DFT results

ZnMn3Te4 [I-42m]
functional: r2SCAN+rVV10
ρ: 5.09 g/cm³
energy above the convex hull of competing phases: 29 meV per atom
crystal binding energy relative to isolated atoms: 3.29 eV atom⁻¹

strontium nickel silicide (SrNi4Si) [Pnma]
functional: DFT-r2SCAN
ρ: 6.47 g/cm³
energy above the convex hull of competing phases: 89 meV per atom
crystal binding energy relative to isolated atoms: 4.43 eV atom⁻¹
DOS at the Fermi level: 0.77 per eV per atom

GeSbSe4 [P-1]
functional: r2SCAN+rVV10
ρ: 4.99 g/cm³
energy above the convex hull of competing phases: 23 meV per atom
crystal binding energy relative to isolated atoms: 3.19 eV atom⁻¹

intermetallic Ti2FeNi [Fm-3m]
functional: DFT-r2SCAN
ρ: 6.54 g/cm³
energy above the convex hull of competing phases: 49 meV per atom
crystal binding energy relative to isolated atoms: 4.94 eV atom⁻¹
DOS at the Fermi level: 1.13 per eV per atom

KAgI2 [P-421m]
functional: r2SCAN+rVV10
ρ: 4.25 g/cm³
crystal binding energy relative to isolated atoms: 2.65 eV atom⁻¹

CsRuO4(O2)Cl [P1]
functional: DFT-r2SCAN
ρ: 3.32 g/cm³
energy above the convex hull of competing phases: 43 meV per atom
crystal binding energy relative to isolated atoms: 3.68 eV atom⁻¹

nickel cobalt sulfide (NiCo3S4) [P-3m1]
functional: r2SCAN+rVV10
ρ: 5.39 g/cm³
energy above the convex hull of competing phases: 27 meV per atom
crystal binding energy relative to isolated atoms: 4.50 eV atom⁻¹
DOS at the Fermi level: 0.38 per eV per atom

iron indium silicide (FeIn2Si) [P4/nmm]
functional: DFT-r2SCAN
ρ: 7.09 g/cm³
crystal binding energy relative to isolated atoms: 3.60 eV atom⁻¹
DOS at the Fermi level: 0.31 per eV per atom

Ta4Ge [C2]
functional: DFT-r2SCAN
ρ: 14.89 g/cm³
energy above the convex hull of competing phases: 115 meV per atom
crystal binding energy relative to isolated atoms: 7.29 eV atom⁻¹
DOS at the Fermi level: 0.58 per eV per atom

Ti2SeS2 [C2/c]
functional: r2SCAN+rVV10
ρ: 4.33 g/cm³
energy above the convex hull of competing phases: 23 meV per atom
crystal binding energy relative to isolated atoms: 5.29 eV atom⁻¹
DOS at the Fermi level: 0.58 per eV per atom

SrTeSe2 [Aea2]
functional: r2SCAN+rVV10
ρ: 5.15 g/cm³
energy above the convex hull of competing phases: 84 meV per atom
crystal binding energy relative to isolated atoms: 3.60 eV atom⁻¹

LaYIrO5 [P21]
functional: DFT-r2SCAN
ρ: 8.36 g/cm³
energy above the convex hull of competing phases: 80 meV per atom
crystal binding energy relative to isolated atoms: 6.34 eV atom⁻¹
DOS at the Fermi level: 0.23 per eV per atom

platinum oxide (Pt2O3) [R-3m]
functional: DFT-r2SCAN
ρ: 11.53 g/cm³
energy above the convex hull of competing phases: 193 meV per atom
crystal binding energy relative to isolated atoms: 4.37 eV atom⁻¹
DOS at the Fermi level: 0.35 per eV per atom

manganese technetium silicide (Mn2TcSi) [I4/mmm]
functional: DFT-r2SCAN
ρ: 7.43 g/cm³
energy above the convex hull of competing phases: 164 meV per atom
crystal binding energy relative to isolated atoms: 4.54 eV atom⁻¹
DOS at the Fermi level: 0.75 per eV per atom

SnGeSi2 [P2/m]
functional: DFT-r2SCAN
ρ: 4.22 g/cm³
energy above the convex hull of competing phases: 61 meV per atom
crystal binding energy relative to isolated atoms: 4.06 eV atom⁻¹
DOS at the Fermi level: 0.06 per eV per atom

indium tin silicide (In2Sn3Si2) [P1]
functional: DFT-r2SCAN
ρ: 5.28 g/cm³
energy above the convex hull of competing phases: 64 meV per atom
crystal binding energy relative to isolated atoms: 3.35 eV atom⁻¹
DOS at the Fermi level: 0.21 per eV per atom

Zr2CuSi [Pmc21]
functional: DFT-r2SCAN
ρ: 6.36 g/cm³
energy above the convex hull of competing phases: 47 meV per atom
crystal binding energy relative to isolated atoms: 5.59 eV atom⁻¹
DOS at the Fermi level: 0.78 per eV per atom

ytterbium molybdenum nitride (Yb2MoN4) [I4/mmm]
functional: DFT-r2SCAN
ρ: 9.23 g/cm³
energy above the convex hull of competing phases: 232 meV per atom
crystal binding energy relative to isolated atoms: 5.01 eV atom⁻¹
DOS at the Fermi level: 0.52 per eV per atom

manganese nickel carbide (Mn3NiC) [Pm-3m]
functional: DFT-r2SCAN
ρ: 6.63 g/cm³
energy above the convex hull of competing phases: 133 meV per atom
crystal binding energy relative to isolated atoms: 4.42 eV atom⁻¹
DOS at the Fermi level: 0.49 per eV per atom

yttrium titanium oxide (Y2TiO5) [P21/c], no spin
functional: DFT-r2SCAN
ρ: 5.16 g/cm³
crystal binding energy relative to isolated atoms: 7.08 eV atom⁻¹

intermetallic MgTiNb2 [P4/nmm]
functional: DFT-r2SCAN
ρ: 5.67 g/cm³
energy above the convex hull of competing phases: 40 meV per atom
crystal binding energy relative to isolated atoms: 4.78 eV atom⁻¹
DOS at the Fermi level: 0.97 per eV per atom

barium silicide (Ba6Si) [P-62m]
functional: DFT-r2SCAN
ρ: 3.75 g/cm³
crystal binding energy relative to isolated atoms: 2.50 eV atom⁻¹
DOS at the Fermi level: 0.37 per eV per atom

K2Tc(BO3)2 [R-3m]
functional: DFT-r2SCAN
ρ: 3.66 g/cm³
crystal binding energy relative to isolated atoms: 5.62 eV atom⁻¹

BiGeS4 [I-42m]
functional: r2SCAN+rVV10
ρ: 4.43 g/cm³
energy above the convex hull of competing phases: 249 meV per atom
crystal binding energy relative to isolated atoms: 3.29 eV atom⁻¹
DOS at the Fermi level: 0.35 per eV per atom